Calculated properties

1. CoPdZrSi2 in C2: DFT (r2SCAN) formation energy per atom -0.75 eV atom⁻¹
2. LaCuGa in #194: DFT-PBEsol formation energy per atom -0.41 eV atom⁻¹
3. ordered Mg0.5Hg0.5SnTe2 in #10: DFT-PBEsol formation energy per atom -0.35 eV atom⁻¹
4. PdCu3Au3In5 in #156: DFT-PBEsol formation energy per atom -0.07 eV atom⁻¹
5. Ba3SiF2 in #71: DFT-PBEsol formation energy per atom -1.91 eV atom⁻¹
6. Ba2CaS3 in #164: DFT-PBEsol formation energy per atom -2.13 eV atom⁻¹
7. ordered Mg0.6Hg0.4Te in #119: PET-MAD-S 1.6 (machine-learned potential) formation energy per atom -0.74 eV atom⁻¹
8. Sc4CdCu2Zn in R-3m: DFT (LDA) formation energy per atom -0.27 eV atom⁻¹
9. Sn4Ge2STe5 in #156: MACE-MPA-0 (machine-learned potential) formation energy per atom -0.24 eV atom⁻¹
10. Ta7Si in I4/mmm: MACE-MPA-0 (machine-learned potential) formation energy per atom -0.04 eV atom⁻¹
11. WRe4Al in #216: hybrid DFT (HSE06) formation energy per atom 0.30 eV atom⁻¹
12. Ag2MgC2O6 in R-3: DFT (LDA) (remark: doubtful: it includes the strain energy of another functional's geometry) formation energy per atom -1.51 eV atom⁻¹
13. LaPtInO6 in P312: OFR2 formation energy per atom -1.60 eV atom⁻¹
14. VRu7 in #225: hybrid DFT (HSE06) formation energy per atom 0.00 eV atom⁻¹
15. SrIrAlO6 in #163: DFT (r2SCAN) formation energy per atom -1.95 eV atom⁻¹
16. CsCoO2 in #227: DFT (LDA) (remark: doubtful: it includes the strain energy of another functional's geometry) formation energy per atom -1.35 eV atom⁻¹
17. cadmium disulfate in #2: vdW-DF2 (remark: doubtful: it includes the strain energy of another functional's geometry) formation energy per atom -1.27 eV atom⁻¹
18. PtPd3Ni4 in Cm, spins ferromagnetic: DFT (r2SCAN) (remark: doubtful: it includes the strain energy of another functional's geometry) formation energy per atom -0.02 eV atom⁻¹
19. ZrNiAs in #63: rev-vdW-DF2 formation energy per atom -0.55 eV atom⁻¹
20. Ta2TiBi in Cmcm: PET-MAD-S 1.6 (machine-learned potential) formation energy per atom -0.05 eV atom⁻¹
21. Ca2NiCd3Ga4 in #115: hybrid DFT (HSE06) (remark: doubtful: it includes the strain energy of another functional's geometry) formation energy per atom -0.22 eV atom⁻¹
22. Y2InGa2P5 in I4mm: MACE-MPA-0 (machine-learned potential) formation energy per atom -0.59 eV atom⁻¹
23. In2Ru in #123: OFR2 (remark: doubtful: it includes the strain energy of another functional's geometry) formation energy per atom -0.12 eV atom⁻¹
24. ordered Cd0.25Hg0.75S0.25Te0.75 in #38: DFT-PBEsol formation energy per atom -0.20 eV atom⁻¹
25. Mg3La4Ag in #123: hybrid DFT (HSE06) (remark: doubtful: it includes the strain energy of another functional's geometry) formation energy per atom -0.20 eV atom⁻¹
26. Co2PdAl4 in #44: hybrid DFT (HSE06) formation energy per atom -0.25 eV atom⁻¹
27. NbVIr10 in #12: vdW-DF-cx (remark: doubtful: it includes the strain energy of another functional's geometry) formation energy per atom -0.36 eV atom⁻¹
28. Zr2TiMoN4 in #10: PET-MAD-S 1.6 (machine-learned potential) formation energy per atom -1.52 eV atom⁻¹
29. NaCaInF6 in #143: DFT (r2SCAN) formation energy per atom -3.35 eV atom⁻¹
30. BaMg2LaFe in #123: AM05 formation energy per atom 0.13 eV atom⁻¹
31. C26H16S2 in #14: vdW-DF2 (remark: doubtful: it includes the strain energy of another functional's geometry) formation energy per atom -0.04 eV atom⁻¹
32. LaCuZnGe2 in #119: DFT-PBEsol formation energy per atom -0.55 eV atom⁻¹